DFT results

the reaction Ru(dmbd)* → Ru(CH3C(CH)C(CH2)CH3)* + H* on Ru(0001) (dmbd: 2,3-dimethylbutadiene) was studied in harmonic transition-state theory on rev-vdW-DF2 (remark: this method missed its lab check on barriers), where its log10(kf/s⁻¹) at 200 °C equals 9.9, its log10(kf/s⁻¹) at 300 °C equals 10.3, its log10(kf/s⁻¹) at 400 °C equals 10.5 and its log10 of the reverse rate constant in s⁻¹ at 300 °C, per site at unit coverages equals 8.0.

Within harmonic transition-state theory on rev-vdW-DF2, the reaction CH₃OH* + I* → CH₃O* + HI* on the Mo(110) surface (remark: this method missed its lab check on barriers) is found to have a common logarithm of the rate constant of the forward reaction in s⁻¹ per site, at 200 °C and unit coverages of 0.5, a common logarithm of the rate constant of the forward reaction in s⁻¹ per site, at 300 °C and unit coverages of 2.6, a common logarithm of the rate constant of the forward reaction in s⁻¹ per site, at 400 °C and unit coverages of 4.0 and a log10 of the reverse rate constant in s⁻¹ at 300 °C, per site at unit coverages of 9.6.